DFT results

aluminum niobium oxide AlNbO₄ [I4₁md, #109] by r²SCAN → magnetic moment per atom 0.00 μB per atom
palladium hafnium tin oxide PdHf₁₈Sn₅O₄₈ [C2, #5] by r²SCAN → magnetic moment per atom 0.00 μB per atom
silver magnesium oxide Ag₂MgO₄ [I4₁/amd, #141] by r²SCAN → magnetic moment per atom 0.00 μB per atom
barium strontium titanium oxide Ba₂SrTi₂O₇ [I4/mmm, #139] by r²SCAN+rVV10 → magnetic moment per atom 0.00 μB per atom
niobium tungsten carbide Nb₄WC₅ [I4/m, #87] by r²SCAN → magnetic moment per atom 0.00 μB per atom
Sc-Mg-Ni compound ScMgNi₄ [F4̄3m, #216] by r²SCAN → magnetic moment per atom 0.00 μB per atom
La-Ga-Sn compound LaGaSn [P3m1, #156] by r²SCAN → magnetic moment per atom 0.00 μB per atom
ZrFe24Ni23 [Fmmm] by PBEsol → magnetic moment per atom 1.53 μB per atom
sodium tin phosphide NaSnP [P2₁/c, #14] by r²SCAN+rVV10 → magnetic moment per atom 0.00 μB per atom
rubidium titanium oxide Rb₂Ti₄O₉ [P6₃/m, #176] by r²SCAN → magnetic moment per atom 0.00 μB per atom
BaSrAl2Ge2N6 [P21] by HSE06 → magnetic moment per atom 0.00 μB per atom
YRh2Si2 [I4/mmm] by r²SCAN → magnetic moment per atom 0.00 μB per atom
dysprosium ruthenium gallium silicide Dy₂Ru₂GaSi₃ [Pm, #6] by r²SCAN (remark: 4f moments left out) → magnetic moment per atom 0.00 μB per atom
Pb₃NdAlTi₃O₁₂ [R3c, #161] by r²SCAN (remark: 4f moments left out) → magnetic moment per atom 0.00 μB per atom
ErY₁₆Ni₁₅O₅₅F [R3m, #160] by r²SCAN+U (remark: 4f moments left out) → magnetic moment per atom 0.00 μB per atom
Ag₄MgCd₈In₃Se₁₅I [Pm, #6] by HSEsol → magnetic moment per atom 0.00 μB per atom
Be₂Si₂BAs₅ [I4̄2d, #122] by r²SCAN+rVV10 → magnetic moment per atom 0.00 μB per atom
KTi₄O₃N₂ [R3̄m, #166] by r²SCAN+rVV10 → magnetic moment per atom 0.00 μB per atom
calcium indium phosphide CaIn₂P₂ [P6̄m2, #187] by HSE06+D3 → magnetic moment per atom 0.00 μB per atom
Sc-Pd-Zn-Sn compound Sc₅Pd₉ZnSn₄ [I4̄, #82] by r²SCAN → magnetic moment per atom 0.00 μB per atom
praseodymium nickel antimonide Pr₄NiSb₄ [P4̄3m, #215] by r²SCAN (remark: 4f moments left out) → magnetic moment per atom 0.00 μB per atom
Ta12C7 [P31m] by r²SCAN → magnetic moment per atom 0.00 μB per atom
NaSrHO [Amm2, #38] by r²SCAN → magnetic moment per atom 0.00 μB per atom
NbGa2Al [I4/mmm] by r²SCAN → magnetic moment per atom 0.00 μB per atom
orthorhombic Ag2SO4 [Fddd] by HSE06 → magnetic moment per atom 0.00 μB per atom
actinium bromide AcBr₃ [P6₃/m, #176] by r²SCAN+rVV10 → magnetic moment per atom 0.00 μB per atom
Pd4Pt2Au3Bi [P4mm] by r²SCAN+rVV10 (remark: the magnetic order is undecided) → magnetic moment per atom 0.05 μB per atom
barium beryllium hydride BaBeH₄ [Pnma, #62] by r²SCAN → magnetic moment per atom 0.00 μB per atom
Re₃GeAs₆ [I4/mmm, #139] by r²SCAN+rVV10 → magnetic moment per atom 0.00 μB per atom
molybdenum oxide MoO₃ [Pmc2₁, #26] by r²SCAN → magnetic moment per atom 0.00 μB per atom
iridium boride IrB [Pnma, #62] by r²SCAN → magnetic moment per atom 0.00 μB per atom
InGaZrSn₄O₁₃ [C2/m, #12] by HSE06 → magnetic moment per atom 0.00 μB per atom